rhombohedral Cs4Au7Sn2 in #166 by LAK => density of states within about 0.4 eV of the Fermi level 0.259 states/eV per atom